Simulation summary

r2SCAN gives Y₂AuSi₂(100) (P4/mbm) (thickness t = 13.6 Å) an electronic DOS in a window of about ±0.2 eV centered on the Fermi energy of 0.464 states/eV per atom.

optB88-vdW predicts that Sr₂Pd₂Al(100) (Fdd2) (thickness t = 7.7 Å) has an electronic DOS in a window of about ±0.2 eV centered on the Fermi energy of 0.715 states/eV per atom.

HSE06 predicts that Sc₃MnC₃(001) (Cmcm) (thickness t = 11.7 Å) has an electronic DOS in a window of about ±0.2 eV centered on the Fermi energy of 0.316 states/eV per atom.

r2SCAN predicts that La₂RhAs₂(112̄0) (P6₃/mmc) (thickness t = 6.4 Å) has an electronic DOS in a window of about ±0.2 eV centered on the Fermi energy of 0.814 states/eV per atom.